{"compound": "HfNb2Ga2", "space_group": "P4/mbm", "method": "vdW-DF-C09", "mean density of states in a window of roughly ±0.2 eV centred on EF [states/eV per atom]": 0.654}
{"compound": "Zn2GeSiAs4", "space_group": "P1", "method": "DFT-HSE06", "remark": "doubtful: it includes the strain energy of another functional's geometry", "formation energy per atom [eV atom⁻¹]": -0.21}
{"compound": "Cd4HgS3Te2", "space_group": "Cm", "system": "(010) surface, 6.5 Å film", "method": "HISS", "theoretical lowest direct band-gap energy E_dir [eV]": 2.611}
{"compound": "SnSb2Te4", "space_group": "R-3m", "system": "Pb dopant on a Sn site, 1-in-4 replacement", "method": "r2SCAN+rVV10", "lattice parameter a [Å]": 4.340, "cell parameter along the c axis [Å]": 42.16, "mean dopant–neighbour distance over the 6 closest atoms [Å]": 3.184, "volumetric strain based on volume per atom [%]": 0.514}
{"compound": "La3Ir2", "space_group": "R-3", "system": "Hf dopant on a La site (14-fold site), 1-in-18 replacement", "method": "DFT-PBEsol", "ΔE_sub [eV]": -0.01}
{"compound": "WCo", "space_group": "R-3m", "system": "(11-20) surface, 8.0 Å film", "method": "DFT-r2SCAN", "mean nearest-neighbor separation [Å]": 2.477, "film thickness measured between the outermost atomic centers [Å]": 6.414, "shortest interatomic contact [Å]": 2.405}
{"compound": "Ag3Al5", "space_group": "P2/m", "system": "neutral Al-site vacancy (next to 4 Ag and 8 Al), 32-atom supercell", "method": "DFT-HSE06", "mean density of states in a window of roughly ±0.4 eV centred on EF [states/eV per atom]": 0.293}
{"compound": "Ca4MgS5", "space_group": "Immm", "method": "DFT-PBEsol", "remark": "doubtful", "effective mass of electrons [mₑ]": 0.41}